[DD-r²SCANH with spin-orbit coupling] Li5AsO5 (C2/m, No. 12): computed bandgap = 6.5 eV
[r²SCAN] HfTiGaC (P-3m1): mean atomic volume = 15 A^3/atom
[HSE] Ba2InSbO6 (Fm-3m, No. 225): computed bandgap = 2.6 eV
[r²SCAN] H5O2F (P2_12_12, No. 18): ΔEf = -1.2 eV per atom
[r²SCAN] PaS (Fm-3m, No. 225): net spin moment = 0.4 μB per atom
[HSE] YCd2GaS4 (P-3m1, No. 164): computed bandgap = 1.7 eV
[r²SCAN, of the electrons alone, at long wavelengths] Sr2AlVO6 (Fm-3m, No. 225): refr. index = 2.357, birefringence Δn = 0.000
[HSE] Ca2Ti3O8 (P2/m, No. 10): computed smallest direct gap = 4.27 eV
[r²SCAN] ScBeAs (P6_3/mmc, No. 194): computed bandgap = 0.0 eV
[r²SCAN, from the optical spectrum] BaNi2Si2 (I4/mmm, No. 139): intraband plasma frequency = 4.87 eV
[r²SCAN] MgNiAl2 (Cmcm, No. 63): density ρ = 3.66 g/cm^3, decomposition energy (negative if stable) = 39 meV per atom, cohesive energy per atom = 3.76 eV per atom, total DOS at the Fermi energy = 0.33 per eV per atom
[anisotropic Eliashberg theory in PBEsol] Ra2AuPb (Fm-3m, No. 225): superconducting transition temperature from anisotropic Eliashberg theory = 0.7 K
[DFT-LDA] layered alpha-lithium aluminate: absorption length at 30.4 nm (TDDFT) = 24.3 nm, absorption length at 58.4 nm (TDDFT) = 4.8 nm, reflectivity at 30.4 nm (TDDFT) = 0.86 %, reflectivity at 58.4 nm (TDDFT) = 36.7 %
[GW (G0W0@r²SCAN)] Na4Ti4SnO12 (P3, No. 143), start: r²SCAN: computed bandgap = 4.8 eV
[GGA-PBEsol] Y2Mg3Pd (P4/mmm, No. 123): density ρ = 4.19 g/cm^3, total DOS at the Fermi energy = 0.56 per eV per atom
[r²SCAN] Na2(N3)Cl (R-3m, No. 166): ΔEf = -0.8 eV per atom